{"compound": "ordered Ag8Si0.5Ge0.5", "space_group": "C2/m", "method": "HSE12s", "remark": "doubtful: it includes the strain energy of another functional's geometry", "energy of mixing from Ag8Ge and Ag8Si in the I4/mmm structure [meV/atom]": 0.363}